First-principles data

With MACE-MPA-0 (machine-learned potential), we obtain for hexagonal YFeNi3Pt (P-6m2, #187) a volume of 14.9 Å³ per atom.